Crystal	Case	Method	Remark	ΔE per added molecule (2.29 → 4.58 molecules/nm², ΔE < 0 favorable) [eV]
bare monoclinic HfO2(-111)	ordered monolayer of the thiol C12H10S (R-SH → RS* + H*, R = biphenyl-4-yl, H* on a surface anion)	optB88-vdW on rev-vdW-DF2 geometries	not checked against measurements; a small difference, which magnifies errors; at one density or more, protons moved, so the layer isn't quite the equation's product	-1.2